Computed values

compound & method & remark & log10 of the high-pressure rate constant in s⁻¹ (200 °C) & log10 of the high-pressure rate constant in s⁻¹ (300 °C) & log10 of the high-pressure rate constant in s⁻¹ (400 °C) \\
\hline
the gas-phase reaction Mo(NEtMe)5 → MoH(NEtMe)4 + MeN=CHMe & transition-state theory on r2SCAN-D4//PBE0-D3(BJ) & not checked against measurements & 0.1 & 2.3 & 3.9 \\
gas-phase reaction Ru(EtCp)Et(CO)2 → Ru(EtCp)H(CO)2 + C2H4 & transition-state theory on ωB97M(2)//PBE0-D3(BJ) & not checked against measurements & -9.0 & -5.0 & -2.2 \\